VTi2HfO8 (Pm), +2.4% strain along [100], no Poisson relaxation
functional: HSEsol
remark: doubtful: the k-points may have missed a band edge, or a crossing of bands
theoretical E_g: 2.80 eV

rock-salt YN
functional: GW (G0W0@PBE)
theoretical E_g: 0.64 eV
lab value: band gap 1.5 eV

InGa2AlP4 (P-4m2)
functional: DFT-PBEsol
theoretical E_g: 1.33 eV

GaAlPBi (Pmm2)
functional: DFT-HSE06
theoretical E_g: 0.37 eV

Ru2LaGe2 (I4/mmm), biaxial ε_∥ = -2%, (110) plane
functional: SCAN
theoretical E_g: 0.00 eV

InAgRb2Br6 (Fm-3m)
functional: PBE+D4
remark: doubtful: so small a gap may close between the k-points
theoretical E_g: 0.05 eV

Al2LuYO6 (I-42m)
functional: PBE0@PBE
theoretical E_g: 6.40 eV

SnTi2PbO6 (P4/mmm)
functional: DFT-r2SCAN
theoretical E_g: 1.49 eV

Co3Pd3Sn2 (R3m)
functional: RPBE
theoretical E_g: 0.00 eV

Mg4SeTe3 (P3m1), +1.5% biaxial strain in the (0001) plane, other dimensions held
functional: DFT-PBE
theoretical E_g: 1.92 eV

SiTi (Fm-3m), biaxial ε_∥ = -0.5%, (001) plane
functional: DFT-PBE
theoretical E_g: 0.00 eV
lab value: unstrained SiTi (Pnma): band gap 0 eV (metallic, no gap)

GeMoN2F4 (Amm2)
functional: AM05
theoretical E_g: 2.65 eV